We ran r²SCAN on Hf_{Si} in alpha-quartz silica in #154 (charge 0, atom: O with 2 Si at 1.62 to 1.63 Å, 3.4 Å from the defect) and found that its net Bader charge on O in the ground state is -1.62 e and its shift in the QTAIM atomic charge of O from its value in the defect-free crystal is 0.00 e.